First-principles data

Within G0W0 with the Bethe-Salpeter equation (from r2SCAN), Li₃SbO₄ (lithium orthoantimonate) [P2/c] is found to have an energy of the lowest direct exciton by G0W0 and the Bethe-Salpeter equation of 5.56 eV and a binding energy of the lowest singlet exciton on G0W0's levels of 0.77 eV. Within G0W0 with the Wannier-Mott model (from r2SCAN), LiBC (lithium borocarbide) [P6₃/mmc] (remark: with the binding by the Wannier-Mott model) is found to have an energy of the lowest direct exciton by G0W0 and the Bethe-Salpeter equation of 2.05 eV. Rb₂Sb₂Te₅ [P-1] was studied in G0W0 with the Wannier-Mott model (from r2SCAN) (remark: with the binding by the Wannier-Mott model), where its energy of the lowest direct exciton by G0W0 and the Bethe-Salpeter equation equals 1.07 eV. C7H7N2SBr [C2/c] was studied in G0W0 with the Bethe-Salpeter equation (from r2SCAN), where its energy of the lowest direct exciton by G0W0 and the Bethe-Salpeter equation equals 4.32 eV, its computed binding energy of the exciton that the optical gap counts equals 1.47 eV and its binding energy of the lowest singlet exciton on G0W0's levels equals 1.47 eV. Within G0W0 with the Bethe-Salpeter equation (from r2SCAN), WMg₃N₄ [Pmn2₁] is found to have an energy of the lowest direct exciton by G0W0 and the Bethe-Salpeter equation of 4.43 eV and a binding energy of the lowest singlet exciton on G0W0's levels of 1.054 eV. Within G0W0 with the Bethe-Salpeter equation (from r2SCAN), WZrSc₂O₈ [I-4] is found to have an energy of the lowest direct exciton by G0W0 and the Bethe-Salpeter equation of 4.05 eV and a computed binding energy of the exciton that the optical gap counts of 0.72 eV. Within G0W0 with the Bethe-Salpeter equation (from r2SCAN), Mo₂Hg₂O₇ [P2/c] is found to have an energy of the lowest direct exciton by G0W0 and the Bethe-Salpeter equation of 3.47 eV and a computed binding energy of the exciton that the optical gap counts of 0.40 eV.